B3LYP-D4/C-PCM with no outer waters gives [TaO(C2H3O2)2(OH)2(H2O)]− in water (distorted octahedral, singlet, ligand bound by 2 carboxyl O; ligand, in any protonation state: acetate) a harmonic wavenumber of the highest-frequency mode of 3806 1/cm.
LAK on r2SCAN geometries gives an O atom (bonded to 3 Ga at 1.87 to 2.05 Å) in In-Ga-O in the amorphous phase (In:Ga at. ratio 1:2) (non-defective cell, melt-quench realization 5) (remark: such values missed their lab check; a learned potential made the glass) a ¹⁷O quadrupole coupling constant (C_Q) of 4.43 MHz.